[HSE06 on r2SCAN geometries] InGaZnO4 (amorphous, quench rate = 3 K/ps), O atom (bonded to 3 In and 1 Ga; 3.21 Å from the defect) at interstitial H (charge -1; as H on metal; nearest metals In at 1.8 Å, Zn at 2.5 Å, Ga at 2.9 Å, In at 3.1 Å and Ga at 3.1 Å) (remark: such values missed their lab check; a learned potential made the glass; usually not the lowest form at this charge; includes a lasting rearrangement of the glass): quadrupole coupling C_Q of ¹⁷O = 2.27 MHz
[HSE06 on r2SCAN geometries] amorphous Ga-Zn oxide (Ga:Zn = 1:5), O atom (bonded to 1 Ga and 3 Zn; 3.03 Å from the defect) at an O vacancy (charge +2; the missing O was bonded to 1 Ga and 2 Zn; nearest metals Zn at 2.0 Å, Zn at 2.7 Å, Ga at 2.7 Å, Zn at 2.8 Å and Zn at 3.0 Å) (remark: such values missed their lab check; a learned potential made the glass; includes a lasting rearrangement of the glass): quadrupole coupling C_Q of ¹⁷O = 2.96 MHz
[LAK on r2SCAN geometries] amorphous ternary oxide containing indium and gallium in a mole ratio of 1 to 1, O atom (bonded to 2 In and 1 Ga; 3.04 Å from the defect) at an O vacancy holding one H (charge +1; as H on metal; the missing O was bonded to 1 In and 2 Ga; nearest metals Ga at 1.6 Å, In at 2.1 Å, Ga at 2.1 Å, In at 3.5 Å and Ga at 3.7 Å) (remark: such values missed their lab check; a learned potential made the glass): quadrupole coupling C_Q of ¹⁷O = 2.62 MHz
[HSE06 on r2SCAN geometries] amorphous In-Zn oxide (In:Zn = 2:1), O atom (of a hydroxyl; neighbours Zn at 1.96 Å (which has 4 O), In at 2.12 Å (6 O); H at 0.990 Å; 0.99 Å from the defect) at interstitial H (charge -1; as a hydroxyl; nearest metals In at 2.5 Å, Zn at 2.5 Å, In at 2.6 Å, In at 2.7 Å and In at 3.0 Å) (remark: such values missed their lab check; a learned potential made the glass; it may ionize in a larger cell; metals trap two of the electrons, and in HSE06 such forms are almost never as stable as charge +1; the sign means little, as η is near 1): quadrupole coupling C_Q of ¹⁷O = -4.10 MHz, field-gradient asymmetry η = 0.96
[LAK on r2SCAN geometries] amorphous ternary oxide containing indium and zinc in a mole ratio of 1 to 5, O atom (bonded to 2 In and 2 Zn at 1.98 to 2.23 Å), defect-free, melt-quenched sample 3 (remark: such values missed their lab check; a learned potential made the glass): quadrupole coupling C_Q of ¹⁷O = 2.30 MHz
[HSE06 on r2SCAN geometries] amorphous In-Ga-Zn-O (In:Ga:Zn = 1:4:1), O atom (bonded to 3 Ga; 1.99 Å from the defect) at interstitial H (charge +1; as a hydroxyl; nearest metals Ga at 2.4 Å, Ga at 2.4 Å, Ga at 2.8 Å, Zn at 3.0 Å and Ga at 3.1 Å) (remark: such values missed their lab check; a learned potential made the glass): quadrupole coupling C_Q of ¹⁷O = 3.72 MHz
[LAK on r2SCAN geometries] amorphous In-Zn oxide (In:Zn = 1:2), O atom (bonded to 4 In at 2.12 to 2.34 Å), defect-free, quenched sample 4 (remark: such values missed their lab check; a learned potential made the glass): quadrupole coupling C_Q of ¹⁷O = 2.43 MHz
[HSE06 on r2SCAN geometries] amorphous In-Ga-Zn oxide (In:Ga:Zn = 2:1:3), O atom (bonded to 2 In and 2 Zn; 3.22 Å from the defect) at an O vacancy (charge +2; the missing O was bonded to 3 In and 1 Zn; nearest metals In at 2.3 Å, In at 2.3 Å, In at 2.4 Å, Zn at 2.8 Å and Zn at 3.3 Å) (remark: such values missed their lab check; a learned potential made the glass; the sign means little, as η is near 1): quadrupole coupling C_Q of ¹⁷O = 1.29 MHz
[LAK on r2SCAN geometries] amorphous In-Ga-Zn-O (In:Ga:Zn = 1:1:2), O atom (bonded to 1 In, 1 Ga and 2 Zn; 3.43 Å from the defect) at interstitial H (charge -1; as a hydroxyl; nearest metals Zn at 2.5 Å, Zn at 2.5 Å, Zn at 2.7 Å, Ga at 2.8 Å and In at 3.1 Å) (remark: such values missed their lab check; a learned potential made the glass; it may ionize in a larger cell; metals trap two of the electrons, and in HSE06 such forms are almost never as stable as charge +1; includes a lasting rearrangement of the glass): quadrupole coupling C_Q of ¹⁷O = 2.54 MHz
[LAK on r2SCAN geometries] amorphous In-Ga-Zn-O (In:Ga:Zn = 1:3:6), O atom (bonded to 1 Ga and 2 Zn at 1.80 to 1.95 Å), defect-free, melt-quenched sample 8 (remark: such values missed their lab check; a learned potential made the glass; the sign means little, as η is near 1): quadrupole coupling C_Q of ¹⁷O = -2.92 MHz
[HSE06 on r2SCAN geometries] amorphous In-Ga-Zn-O (In:Ga:Zn = 2:3:1), O atom (bonded to 2 In, 1 Ga and 1 Zn; 2.94 Å from the defect) at interstitial H (charge +1; as a hydroxyl; nearest metals Ga at 2.3 Å, Ga at 2.6 Å, In at 2.6 Å, In at 3.0 Å and Ga at 3.0 Å) (remark: such values missed their lab check; a learned potential made the glass): quadrupole coupling C_Q of ¹⁷O = -2.38 MHz
[r2SCAN with semicore states] amorphous In-Ga oxide (In:Ga = 1:2), O atom (bonded to 1 In and 2 Ga at 1.83 to 2.12 Å) (the lower in coupling of 2 such), defect-free, quenched sample 3 (remark: such values missed their lab check; a learned potential made the glass): quadrupole coupling C_Q of ¹⁷O = 4.44 MHz
[LAK on r2SCAN geometries] amorphous In-Ga-Zn-O (In:Ga:Zn = 1:2:1), O atom (bonded to 1 Ga and 2 Zn; 3.28 Å from the defect) at an O vacancy holding one H (charge +1; as H on metal; the missing O was bonded to 1 In and 2 Ga; nearest metals Ga at 1.7 Å, In at 2.7 Å, Ga at 2.9 Å, Ga at 3.0 Å and Zn at 3.1 Å) (remark: such values missed their lab check; a learned potential made the glass): quadrupole coupling C_Q of ¹⁷O = 4.77 MHz
[HSE06 on r2SCAN geometries] amorphous ternary oxide containing indium and gallium in a mole ratio of 2 to 1, O atom (bonded to 3 In and 1 Ga; 2.83 Å from the defect) at an O vacancy holding one H (charge +1; as H on metal; the missing O was bonded to 2 In and 1 Ga; nearest metals Ga at 1.9 Å, In at 2.1 Å, In at 2.4 Å, Ga at 3.0 Å and In at 3.1 Å) (remark: such values missed their lab check; a learned potential made the glass): quadrupole coupling C_Q of ¹⁷O = 3.78 MHz
[LAK on r2SCAN geometries] amorphous In-Ga-Zn-O (In:Ga:Zn = 1:1:4), O atom (bonded to 1 In, 1 Ga and 2 Zn at 1.84 to 2.19 Å), defect-free, melt-quenched sample 5 (remark: such values missed their lab check; a learned potential made the glass): quadrupole coupling C_Q of ¹⁷O = 1.46 MHz
[r2SCAN] amorphous form of In2O3, O atom (neighbours In at 2.11 Å (which has 6 O), In at 2.21 Å (5 O), In at 2.29 Å (5 O), In at 2.38 Å (4 O); 2.97 Å from the defect) at an O vacancy holding one H (charge -1; as H on metal; the missing O was bonded to 4 In; nearest metals In at 1.9 Å, In at 2.2 Å, In at 2.4 Å, In at 2.4 Å and In at 3.4 Å) (remark: such values missed their lab check; a learned potential made the glass; it may ionize in a larger cell; metals trap two of the electrons, and in HSE06 such forms are almost never as stable as charge +1; includes a lasting rearrangement of the glass): quadrupole coupling C_Q of ¹⁷O = 1.95 MHz, field-gradient asymmetry η = 0.40
[LAK on r2SCAN geometries] amorphous ternary oxide containing indium and zinc in a mole ratio of 1 to 3, O atom (bonded to 3 In and 1 Zn; 2.88 Å from the defect) at interstitial H (charge -1; as H on metal; nearest metals Zn at 1.6 Å, In at 1.9 Å, Zn at 2.4 Å, Zn at 3.1 Å and Zn at 3.4 Å) (remark: such values missed their lab check; a learned potential made the glass; usually not the lowest form at this charge): quadrupole coupling C_Q of ¹⁷O = 2.06 MHz
[LAK on r2SCAN geometries] amorphous In-Ga-Zn-O (In:Ga:Zn = 3:1:2), O atom (neighbours Zn at 1.89 Å (which has 4 O), Zn at 1.91 Å (5 O), In at 2.10 Å (6 O); 3.59 Å from the defect) at an O vacancy with one H 3.3 Å away (charge -1; as H on metal; the missing O was bonded to 3 In and 1 Zn; the metals nearest to the vacant site are In at 1.7 Å, In at 2.1 Å, In at 2.5 Å, In at 2.7 Å and Zn at 3.7 Å) (remark: such values missed their lab check; a learned potential made the glass; it may ionize in a larger cell; metals trap two of the electrons, and in HSE06 such forms are almost never as stable as charge +1): quadrupole coupling C_Q of ¹⁷O = 3.29 MHz, field-gradient asymmetry η = 0.51
[HSE06 on r2SCAN geometries] amorphous ternary oxide containing gallium and zinc in a mole ratio of 1 to 1, O atom (bonded to 3 Zn; 3.55 Å from the defect) at interstitial H (charge -1; as a hydroxyl; nearest metals Zn at 2.4 Å, Zn at 2.4 Å, Zn at 2.6 Å, Zn at 2.7 Å and Zn at 3.2 Å) (remark: such values missed their lab check; a learned potential made the glass; metals trap two of the electrons; includes a lasting rearrangement of the glass): quadrupole coupling C_Q of ¹⁷O = 5.00 MHz
[LAK on r2SCAN geometries] amorphous ternary oxide containing gallium and zinc in a mole ratio of 5 to 1, O atom (bonded to 3 Ga; 2.62 Å from the defect) at interstitial H (charge -1; as H on metal; nearest metals Ga at 1.6 Å, Ga at 2.3 Å, Ga at 2.8 Å, Ga at 2.9 Å and Zn at 3.0 Å) (remark: such values missed their lab check; a learned potential made the glass; usually not the lowest form at this charge): quadrupole coupling C_Q of ¹⁷O = 5.05 MHz
[r2SCAN] amorphous In-Ga oxide (In:Ga = 3:1), O atom (neighbours Ga at 1.89 Å (which has 4 O), Ga at 1.97 Å (4 O), In at 2.23 Å (6 O), In at 2.43 Å (5 O); 3.97 Å from the defect) at an O vacancy (charge +2; the missing O was bonded to 2 In and 2 Ga; nearest metals Ga at 2.0 Å, Ga at 2.1 Å, In at 2.6 Å, In at 2.7 Å and In at 3.6 Å) (remark: such values missed their lab check; a learned potential made the glass; the sign means little, as η is near 1): quadrupole coupling C_Q of ¹⁷O = -3.55 MHz, field-gradient asymmetry η = 0.91
[r2SCAN] amorphous ternary oxide containing indium and zinc in a mole ratio of 5 to 1, O atom (bonded to 4 In; 3.78 Å from the defect) at interstitial H (charge -1; as a hydroxyl; nearest metals Zn at 2.4 Å, In at 2.6 Å, In at 2.6 Å, In at 2.7 Å and In at 2.9 Å) (remark: such values missed their lab check; a learned potential made the glass; metals trap two of the electrons, and in HSE06 such forms are almost never as stable as charge +1; includes a lasting rearrangement of the glass): quadrupole coupling C_Q of ¹⁷O = 2.26 MHz, field-gradient asymmetry η = 0.37
[LAK on r2SCAN geometries] amorphous ternary oxide containing indium and gallium in a mole ratio of 1 to 5, O atom (neighbours Ga at 1.86 Å (which has 4 O), Ga at 2.00 Å (5 O), Ga at 2.05 Å (5 O), In at 2.42 Å (6 O); 2.88 Å from the defect) at interstitial H (charge -1; as H on metal; nearest metals Ga at 1.9 Å, In at 1.9 Å, Ga at 3.0 Å, Ga at 3.2 Å and Ga at 3.5 Å) (remark: such values missed their lab check; a learned potential made the glass; usually not the lowest form at this charge): quadrupole coupling C_Q of ¹⁷O = 2.70 MHz, field-gradient asymmetry η = 0.65
[LAK on r2SCAN geometries] amorphous ternary oxide containing gallium and zinc in a mole ratio of 2 to 1, O atom (bonded to 2 Ga and 1 Zn; 3.50 Å from the defect) at interstitial H (charge -1; as a hydroxyl; nearest metals Zn at 2.3 Å, Ga at 2.4 Å, Ga at 2.5 Å, Zn at 2.6 Å and Ga at 3.3 Å) (remark: such values missed their lab check; a learned potential made the glass; it may ionize in a larger cell; metals trap two of the electrons; the sign means little, as η is near 1): quadrupole coupling C_Q of ¹⁷O = 5.59 MHz